We ran r2SCAN meta-GGA on a (0001) slab of Mg2GaAl3C4 (space group P-3m1, trigonal) and found that its surface energy γ is 1.20 J/m².